We ran DFT-PBEsol on the (11-20) surface of 9R Li (R-3m) (6.1 Å film) and found that its mean distance to the nearest neighbour is 2.964 Å, its distance between the film's outermost nuclei is 4.835 Å and its shortest distance between two atoms is 2.906 Å.
When Al(In)⁰ (site 2 of 4) in ordered In0.5Al0.5N (P3m1) (48-atom supercell, referenced to the pure elements) is calculated with PBE+D3(BJ) (remark: doubtful: it includes the strain energy of another functional's geometry), the formation energy is -3.42 eV.
When Zr substituting for Ta in TiTaNb2N4 (P3m1) (1 in 4) is calculated with r2SCAN+SOC (remark: doubtful: it includes the strain energy of another functional's geometry), the substitution energy is -0.92 eV.
When Ti3Ta2Ru5 (P2/m) is calculated with DFT-PBEsol, the density of states within about 0.4 eV of the Fermi level is 0.895 states/eV per atom.
When Vac(N)⁰ (next to 3 Al and 1 In) in ScIn3Al2N6 (P3m1) (supercell of 36 atoms) is calculated with DFT-PBE, the mean outward shift of the defect site's first shell of neighbours is 0.129 Å and the largest shift of a host atom is 0.370 Å.
We ran PET-OMat-S (machine-learned potential) on TaZrTe2S2 (P2/m) (remark: doubtful: it includes the strain energy of another functional's geometry) and found that its formation energy is -0.91 eV per atom.
We ran DFT (LDA) on the (110) face of CsCl-type VMn (15.9 Å thin film) (remark: doubtful) and found that its mean distance to the nearest neighbour is 2.400 Å, its distance between the film's outermost nuclei is 13.89 Å and its shortest distance between two atoms is 2.313 Å.
We ran DFT-PBEsol on the (110) face of YInN2 (P4/mmm) (4.8 Å thin film) and found that its surface energy is 0.91 J/m².
When a neutral O vacancy (next to 1 Nb and 2 Ti) in NbWTi2O8 (Cmmm) (24-atom cell) is calculated with DFT-PBE, the density of states within about 0.4 eV of the Fermi level is 0.515 states/eV per atom.
When the (111) face of K2PtCl6-type Rb2TiCl6 (17.7 Å thin film) is calculated with HSEsol, the computed band gap is 3.50 eV.
We ran optB88-vdW on the (11-20) face of Li2FCl (P3m1) (10.7 Å thin film) and found that its ionization energy is 7.44 eV.
When Sb substituting for Mg in perovskite KMgF3 (Pm-3m) (1 in 7) is calculated with DFT-PBEsol, the lattice constant a is 4.079 Å, the mean distance from the doped site to its 6 nearest neighbours is 2.273 Å and the change in volume per atom is 7.162 %.
When the (010) face of Mg2CdO3 (Immm) (4.4 Å thin film) is calculated with DFT-PBEsol, the ionization energy is 5.09 eV.
When ordered GaP0.5Sb0.25As0.25 (I-4) is calculated with DFT (LDA), the computed band gap is 0.72 eV.
We ran DFT-PBEsol on the (11-20) face of ordered SnS0.5Se0.5 (R-3m) (6.3 Å thin film) and found that its computed band gap is 0.00 eV.
We ran optB88-vdW on Bi substituting for Sn (site 2 of 2) in Pb2Sn4Se3Te3 (P2/m) (1 in 8) and found that its computed gap between filled and empty levels is 0.000 eV.
When MgSiO3 (R3c) is calculated with DFT-r2SCAN, the lattice constant a is 4.829 Å and the lattice constant c is 12.42 Å.
We ran DFT-PBE on NaLi2CuTiSe4 (P-42m) and found that its formation energy is -1.05 eV per atom.
When Te(Cl) in alpha-BeCl2 (Ibam) (x_Te = 12.5%) is calculated with rev-vdW-DF2, the net spin moment of the cell is 1 μB and the largest spin moment on one atom is 0.453 μB.
When the (11-20) face of ordered YSc0.5Ga0.5N2 (R3m) (4.9 Å thin film) is calculated with DFT-HSE06, the computed band gap is 1.65 eV.
We ran DFT-PBE on Al(Si) in MnP-type NiSi (1/16 substitution) and found that its substitution energy is -0.10 eV.
When the (110) face of Pt2Mo-type VNi2 (Immm) (10.3 Å thin film) is calculated with DFT-PBEsol, the density of states within about 0.2 eV of the Fermi level is 0.986 states/eV per atom.
When NbSeSBr2 (P-1) is calculated with PBE+D3(BJ), the formation energy is -0.97 eV per atom.
When Cd2HgSeTe2 (P3m1) is calculated with Stillinger-Weber (force field), the shear modulus (Hill average) is 20.31 GPa, the Young's modulus (Hill average) is 53.08 GPa, the elastic constant C11 is 75.09 GPa, the elastic constant C12 is 32.02 GPa, the elastic constant C13 is 29.87 GPa and the elastic constant C33 is 78.26 GPa.